First-principles data

Compound; Space group; Theory; Result
SnPd₄Mn₃; I4/mmm, No. 139; r²SCAN; "average Bader volume of Mn 11.6 Å³; average Bader volume of Pd 18.1 Å³; average Bader volume of Sn 17.2 Å³"
SnTlKSe₂; C2/m, No. 12; r2SCAN+rVV10; "average Bader volume of K 22.0 Å³; average Bader volume of Tl 35.9 Å³; average Bader volume of Sn 31.4 Å³; average Bader volume of Se 37.0 Å³"
PaTl₄Se₄; C2/m, No. 12; r2SCAN+rVV10; "average Bader volume of Tl 31.4 Å³; average Bader volume of Pa 21.7 Å³; average Bader volume of Se 32.0 Å³"
RhMgSc₂; Fm3̄m, No. 225; r²SCAN; "average Bader volume of Sc 12.5 Å³; average Bader volume of Mg 8.3 Å³; average Bader volume of Rh 42.3 Å³"
La2RuAu; Amm2; r²SCAN; "average Bader volume of La 23.1 Å³; average Bader volume of Ru 26.4 Å³; average Bader volume of Au 30.1 Å³"
Bi₂Rb₂CsCl₉; P3̄m1, No. 164; r2SCAN+rVV10; "average Bader volume of Cs 39.5 Å³; average Bader volume of Rb 31.2 Å³; average Bader volume of Bi 19.7 Å³; average Bader volume of Cl 34.3 Å³"
Sc3ZrPt2; Pmc21; r²SCAN; "average Bader volume of Sc 11.8 Å³; average Bader volume of Zr 16.8 Å³; average Bader volume of Pt 35.0 Å³"
protactinium(V) oxybromide; C2/m, No. 12; r2SCAN+rVV10; "average Bader volume of Pa 17.3 Å³; average Bader volume of O 12.5 Å³; average Bader volume of Br 37.8 Å³"
LaBaNaH₆; P3, No. 143; r²SCAN; "average Bader volume of Na 10.6 Å³; average Bader volume of Ba 26.2 Å³; average Bader volume of La 21.9 Å³; average Bader volume of H 13.0 Å³"
Al₆InZn₁₂; R3̄m, No. 166; r²SCAN; "average Bader volume of Zn 18.2 Å³; average Bader volume of In 24.2 Å³; average Bader volume of Al 13.4 Å³"
CuPd₂Ni₈; P1̄, No. 2; r²SCAN; "average Bader volume of Ni 10.8 Å³; average Bader volume of Pd 14.6 Å³; average Bader volume of Cu 10.6 Å³"
Mn₂YSi; R3m, No. 160; r²SCAN; "average Bader volume of Y 16.7 Å³; average Bader volume of Mn 17.1 Å³; average Bader volume of Si 23.0 Å³"
ScLa₃Te₄; Cmmm, No. 65; r2SCAN+rVV10; "average Bader volume of La 24.6 Å³; average Bader volume of Sc 13.6 Å³; average Bader volume of Te 41.5 Å³"
Ru₃YBa₄O₁₂; Cm, No. 8; r²SCAN; "average Bader volume of Ba 22.9 Å³; average Bader volume of Y 11.7 Å³; average Bader volume of Ru 10.0 Å³; average Bader volume of O 13.1 Å³"
MoNb₆; C2/m, No. 12; r²SCAN; "average Bader volume of Nb 17.4 Å³; average Bader volume of Mo 19.1 Å³"
Mn₂NaRb₃Br₈; P3̄m1, No. 164; r2SCAN+U+rVV10; "average Bader volume of Rb 31.5 Å³; average Bader volume of Na 8.9 Å³; average Bader volume of Mn 14.8 Å³; average Bader volume of Br 44.2 Å³"
Sr2Zn3SnGe4; P-4m2; r²SCAN; "average Bader volume of Sr 19.8 Å³; average Bader volume of Zn 17.5 Å³; average Bader volume of Sn 25.7 Å³; average Bader volume of Ge 25.6 Å³"
neptunium; Pnma, No. 62; r²SCAN; average Bader volume of Np 18.2 Å³
K2ZrTe3O12; R-3m; r²SCAN; "average Bader volume of K 23.8 Å³; average Bader volume of Zr 9.9 Å³; average Bader volume of Te 8.3 Å³; average Bader volume of O 15.6 Å³"
MoP₂O₇; P2₁, No. 4; r2SCAN+U; "average Bader volume of Mo 10.6 Å³; average Bader volume of P 2.8 Å³; average Bader volume of O 16.2 Å³"
LiTeI4; Cccm; r2SCAN+rVV10; "average Bader volume of Li 4.2 Å³; average Bader volume of Te 26.1 Å³; average Bader volume of I 46.9 Å³"
TaCoTe₃; P2₁/m, No. 11; r2SCAN+rVV10; "average Bader volume of Co 13.4 Å³; average Bader volume of Ta 15.0 Å³; average Bader volume of Te 33.6 Å³"
NpCl3F; C2/m; r2SCAN+rVV10; "average Bader volume of Np 17.6 Å³; average Bader volume of Cl 27.5 Å³; average Bader volume of F 16.5 Å³"
GaInMg₂Sc₂; P6̄m2, No. 187; r²SCAN; "average Bader volume of Sc 14.3 Å³; average Bader volume of Mg 7.2 Å³; average Bader volume of In 43.5 Å³; average Bader volume of Ga 39.2 Å³"
KCu3P3O8F6; C2/c; r2SCAN+U; "average Bader volume of K 20.9 Å³; average Bader volume of Cu 9.2 Å³; average Bader volume of P 2.8 Å³; average Bader volume of O 15.2 Å³; average Bader volume of F 15.6 Å³"
Pd₃CeK₂S₆; Fmmm, No. 69; r2SCAN+rVV10; "average Bader volume of K 21.2 Å³; average Bader volume of Ce 18.0 Å³; average Bader volume of Pd 19.6 Å³; average Bader volume of S 27.2 Å³"
PaHgCuTe₃; P2₁/m, No. 11; r2SCAN+rVV10; "average Bader volume of Cu 15.5 Å³; average Bader volume of Hg 36.4 Å³; average Bader volume of Pa 21.9 Å³; average Bader volume of Te 38.4 Å³"
LaPt4Ga2Al; R-3m; r²SCAN; "average Bader volume of La 21.3 Å³; average Bader volume of Pt 22.8 Å³; average Bader volume of Ga 12.7 Å³; average Bader volume of Al 4.5 Å³"
AlTi₄AsN₂; P6̄m2, No. 187; r²SCAN; "average Bader volume of Ti 9.6 Å³; average Bader volume of Al 22.1 Å³; average Bader volume of As 19.8 Å³; average Bader volume of N 11.8 Å³"
Rh₃ErB₂; P6/mmm, No. 191; r²SCAN; "average Bader volume of Er 14.4 Å³; average Bader volume of Rh 15.9 Å³; average Bader volume of B 7.8 Å³"
SnBiSr₂O₆; P2₁/c, No. 14; r²SCAN; "average Bader volume of Sr 16.6 Å³; average Bader volume of Bi 14.6 Å³; average Bader volume of Sn 10.0 Å³; average Bader volume of O 14.4 Å³"
CrCoN₂; R3m, No. 160; r²SCAN; "average Bader volume of Co 9.6 Å³; average Bader volume of Cr 8.7 Å³; average Bader volume of N 11.4 Å³"